According to DFT-r2SCAN, hexagonal ZrRhSn (No. 189) has a unscreened plasma energy of free electrons of 2.67 eV, a least unscreened plasma energy over polarisations of 0.94 eV, a lowest plasmon of 15.73 eV, a sunlight absorbed by an opaque piece of 47 %, a daylight through a 10 nm film of 17 % and a width of hyperbolic range of 0.16 eV.
According to DFT-r2SCAN, hexagonal Hf₄GaAlC₂ (No. 187) has a unscreened plasma energy of free electrons of 4.26 eV, a least unscreened plasma energy over polarisations of 2.14 eV, a lowest plasmon of 17.76 eV, a sunlight absorbed by an opaque piece of 49 %, a daylight through a 10 nm film of 31 % and a width of hyperbolic range of 0.00 eV.
At the DFT-r2SCAN level, hexagonal Ca₂AuZnSn₂ (No. 187) shows a unscreened plasma energy of free electrons of 3.85 eV, a least unscreened plasma energy over polarisations of 3.69 eV, a lowest plasmon of 12.14 eV, a sunlight absorbed by an opaque piece of 44 %, a daylight through a 10 nm film of 20 % and a width of hyperbolic range of 0.11 eV.
According to DFT-r2SCAN, orthorhombic BaMg₃In₃ (No. 59) has a unscreened plasma energy of free electrons of 3.09 eV, a least unscreened plasma energy over polarisations of 2.31 eV, a lowest plasmon of 10.60 eV, a plasmonic quality −ε1/ε2 at 633 nm of 0.13, a sunlight absorbed by an opaque piece of 37 % and a daylight through a 10 nm film of 13 %.
At the DFT-r2SCAN level, orthorhombic Ni₃RuSi₂ (No. 26) shows a unscreened plasma energy of free electrons of 1.76 eV, a least unscreened plasma energy over polarisations of 1.68 eV, a lowest plasmon of 21.84 eV, a sunlight absorbed by an opaque piece of 46 %, a daylight through a 10 nm film of 24 % and a width of hyperbolic range of 0.00 eV.
According to DFT-r2SCAN, orthorhombic Mg₅IrAu₂ (No. 55) has a unscreened plasma energy of free electrons of 4.54 eV, a least unscreened plasma energy over polarisations of 4.01 eV, a lowest plasmon of 11.12 eV, a plasmonic quality −ε1/ε2 at 633 nm of 0.62, a sunlight absorbed by an opaque piece of 29 % and a daylight through a 10 nm film of 22 %.
At the DFT-r2SCAN level, quadruple perovskite AgCu₃V₄O₁₂ shows a unscreened plasma energy of free electrons of 2.16 eV, a sunlight absorbed by an opaque piece of 66 %, a daylight through a 10 nm film of 50 % and a mean interband ε2 from 800 to 2500 nm of 11.
At the DFT-r2SCAN level, cubic La₃Rh₄Si₄ (No. 217) shows a unscreened plasma energy of free electrons of 2.12 eV, a lowest plasmon of 14.13 eV, a sunlight absorbed by an opaque piece of 50 %, a daylight through a 10 nm film of 29 % and a mean interband ε2 from 800 to 2500 nm of 24.
According to r²SCAN+rVV10, Hg2UF6 (P-31m) has a unscreened plasma energy of free electrons of 2.89 eV, a least unscreened plasma energy over polarisations of 0.19 eV, a lowest plasmon of 1.65 eV, a width of clear window above plasmon of 0.86 eV, a sunlight absorbed by an opaque piece of 67 % and a daylight through a 10 nm film of 93 %.
At the DFT-r2SCAN level, rhombohedral La₈Ir₃Au₃N (No. 166) shows a unscreened plasma energy of free electrons of 2.49 eV, a least unscreened plasma energy over polarisations of 2.24 eV, a lowest plasmon of 11.37 eV, a plasmonic quality −ε1/ε2 at 633 nm of 0.29, a sunlight absorbed by an opaque piece of 47 % and a daylight through a 10 nm film of 50 %.
At the DFT-r2SCAN level, Ba2Mg4InSn3 (P-4m2) shows a unscreened plasma energy of free electrons of 3.63 eV, a least unscreened plasma energy over polarisations of 0.83 eV, a lowest plasmon of 11.26 eV, a sunlight absorbed by an opaque piece of 49 %, a daylight through a 10 nm film of 23 % and a width of hyperbolic range of 0.55 eV.
At the DFT-r2SCAN level, tetragonal DyCu₂Ge₂ (No. 139) shows a unscreened plasma energy of free electrons of 4.84 eV, a least unscreened plasma energy over polarisations of 4.61 eV, a lowest plasmon of 16.25 eV, a plasmonic quality −ε1/ε2 at 633 nm of 0.10, a sunlight absorbed by an opaque piece of 45 % and a daylight through a 10 nm film of 31 %.